First-principles data

## Cu2CdZnF8 (Cmme)
PBE+U results
remark: doubtful: it includes the strain energy of another functional's geometry
relative energy E_rel (reference: I422 ordering): -2.351 meV/atom

## Ag2RbCsF6 (P4/mmm), P4/mmm order with 67% unlike pairs
MACE-MPA-0 (machine-learned potential) results
relative energy E_rel (reference: I422 ordering): -1.079 meV/atom